{"compound": "CdSb₂", "space_group": "Pna2₁, No. 33", "method": "PET-OMat-S (machine-learned potential)", "Debye temperature Θ_D from the average sound velocity [K]": 163.6}
{"compound": "NOTi₄", "space_group": "P2/m, No. 10", "method": "r2SCAN", "Debye temperature Θ_D from the average sound velocity [K]": 729.3}
{"compound": "MgHgSiGeAs4", "space_group": "I-4", "method": "PET-OMat-S (machine-learned potential)", "Debye temperature Θ_D from the average sound velocity [K]": 259.2}
{"compound": "CaLiP", "space_group": "P6₃/mmc, No. 194", "method": "HSE06", "Debye temperature Θ_D from the average sound velocity [K]": 544.9}